r2SCAN gives a neutral phosphorus-on-arsenic antisite defect (P_As) (site 2 of 2) in In7P3As4 (space group Imm2) (relative to the pure elements, supercell of 28 atoms) a defect formation energy of 0.0 eV.